Computed values

hexagonal Al1 Pt2 Si1 Zn4 in P-6m2 / HSE06 (remark: doubtful: it includes the strain energy of another functional's geometry) / formation energy -0.56 eV/atom
rhombohedral Bi1 O6 Sb1 Y2 in R3 / GGA-PBEsol / formation energy -2.43 eV/atom